Relaxed structures from a DFT study of the aqueous cleavage of the Si-O bond of Si(CH2Cl)(CH3)2-OSiH3 (a cluster model of a silylated oxide or low-k film) by water (helped by H3PO4); 3 further explicit waters

They can include metastable forms and fragments. Learned potentials proposed many of the starting structures.

The reactants' complex (3 C, 1 Cl, 22 H, 9 O, 1 P and 2 Si atoms, singlet), relaxed in B3LYP-D4 in a continuum of water:
38
pbc="F F F"
C -0.153 3.939 0.905
Si 0.128 2.133 1.217
C 1.889 1.709 1.61
C -0.964 1.54 2.636
Cl -2.726 1.539 2.162
O -0.307 1.261 -0.153
Si -1.56 1.238 -1.249
O 1.074 -2.537 -4.238
O -0.239 -2.104 -0.801
P 1.242 -1.9 -0.796
O 1.944 -2.344 0.526
O 2.039 -2.699 -1.87
O 1.608 -0.386 -1.078
O 0.704 -1.885 2.709
O -1.707 -1.796 1.489
O -1.441 -2.316 -3.258
H 0.432 4.28 0.035
H 0.166 4.523 1.784
H -1.215 4.16 0.714
H 2.206 2.236 2.525
H 2.558 2.014 0.79
H 2.01 0.627 1.775
H -0.73 0.513 2.943
H -0.876 2.195 3.514
H -0.97 0.937 -2.573
H -2.538 0.19 -0.89
H -2.221 2.562 -1.276
H 0.106 -2.467 -4.021
H 1.172 -3.364 -4.735
H 0.946 0.26 -0.711
H -0.231 -1.763 2.394
H 1.684 -2.641 -2.835
H 0.968 -1.032 3.087
H 1.456 -2.132 1.41
H -1.264 -1.856 0.608
H -2.201 -0.961 1.475
H -1.1 -2.187 -2.341
H -1.887 -1.485 -3.484

The products' complex (3 C, 1 Cl, 22 H, 9 O, 1 P and 2 Si atoms, singlet), relaxed in B3LYP-D4 in a continuum of water:
38
pbc="F F F"
C -0.159 2.474 2.555
Si 0.521 0.762 2.366
C 0.46 -0.249 3.923
C 2.307 0.777 1.755
Cl 2.469 1.566 0.12
O 0.24 -2.181 -0.151
Si 1.712 -2.925 -0.328
O -0.163 1.13 -4.952
O -1.085 1.176 -1.105
P -1.831 0.139 -2.029
O -1.03 -1.115 -2.22
O -2.143 0.9 -3.348
O -3.252 -0.116 -1.423
O 1.315 -0.736 -3.628
O -0.413 0.032 1.173
O -3.143 -0.461 1.132
H -1.212 2.435 2.876
H -0.108 3.031 1.606
H 0.411 3.032 3.316
H 0.817 -1.276 3.739
H -0.572 -0.305 4.307
H 1.094 0.2 4.705
H 2.962 1.334 2.44
H 2.711 -0.24 1.65
H 2.741 -1.97 -0.81
H 1.615 -4.055 -1.285
H 2.085 -3.423 1.016
H 0.235 2.014 -4.907
H 0.5 0.517 -4.538
H -0.781 0.8 -0.222
H -0.232 -1.837 -0.962
H -1.354 1.017 -4.003
H 0.527 -0.933 -3.07
H 1.968 -0.367 -3.014
H -2.193 -0.258 1.302
H -0.116 -0.845 0.804
H -3.263 -0.258 -0.408
H -3.642 0.212 1.621
